crystal & symmetry & case & method & remark & result \\
\hline
hexagonal BaBi & P6̄m2 & - & SCAN & doubtful: it includes the strain energy of another functional's geometry & formation energy -1.0 eV per atom \\
triclinic In₂S₅Sn & P1 & with the lattice vectors of In₂SnSe₅ & WC & - & calculated smallest direct gap 1.411 eV \\
tetragonal AuCuGeTe₄Zn & I4̄ & - & PET-MAD-S 1.6 (machine-learned potential) & - & volume 29 Å³ per atom \\
BaPb2MgO & P4/mmm & - & HSE06 & - & bulk modulus 45 GPa \\
tetragonal Na₂SnSrTe₄ & I4̄2m & - & PBEsol & doubtful: the gap is so narrow that the bands may be inverted & mean electron effective mass 0.29 electron masses \\
rhombohedral Nb₃W₄ & R3m & - & HSE06 & - & volume 17 Å³ per atom \\
K2TlVSe4 & I-42m & - & AM05 & - & hole mass (harmonic mean over directions) 0.965 m_e \\
tetragonal C₃Mo₄NTi₄ & I4mm & - & HISS & - & volume 12 Å³ per atom \\